First-principles data

La2AlSn [Amm2] / r²SCAN / atomic volume: 31.1 Å³ per atom
SrLa2Fe6Si6 [I4/mmm] / r²SCAN / atomic volume: 17.3 Å³ per atom